Simulation summary

We ran B2GP-PLYP-D3(BJ)//ωB97X-D3(BJ) on the gas-phase dissociation GeMe3(NCO) → GeMe3 + NCO (remark: not checked against measurements) and found that its bond strength (BDE, 0 K) is 4.69 eV.

When the gas-phase dissociation GaH(OMe)2 → GaH(OMe) + OCH3 is calculated with CCSD(T)//ωB97X-D3(BJ) (remark: not checked against measurements), the bond strength (BDE, 0 K) is 4.00 eV.

When the gas-phase dissociation FeBr2(CO)4 → FeBr2(CO)3 + CO is calculated with ωB97M-V//ωB97X-D3(BJ) (remark: not checked against measurements; a ground state's spin is unsure), the bond strength (BDE, 0 K) is 0.70 eV.

When the gas-phase dissociation PdCp(OH) → Pd(OH) + Cp is calculated with B2GP-PLYP-D3(BJ)//ωB97X-D3(BJ) (remark: not checked against measurements; a ground state's spin is unsure), the bond strength (BDE, 0 K) is 2.38 eV.